Computed values

Li2Si (P3121), spin polarization neglected / r2SCAN / calculated VBM–CBM gap 0.0 eV
CoMnSn4 (P4/mcc) / r2SCAN / calculated VBM–CBM gap 0.0 eV
LaSiSr2 (C2/c) / r2SCAN / calculated VBM–CBM gap 0.0 eV
MoO5Zr (C2/c) / HSE06 / calculated VBM–CBM gap 3.6 eV
FeMn3 (P4/mmm) / r2SCAN / calculated VBM–CBM gap 0.0 eV
VSi19CN29H10 (P1) / evGW0 / calculated VBM–CBM gap 2.7 eV
AlGe5 (Pmma) / r2SCAN / calculated VBM–CBM gap 0.0 eV
Mn6NbV3 (P4/mmm) / r2SCAN / calculated VBM–CBM gap 0.0 eV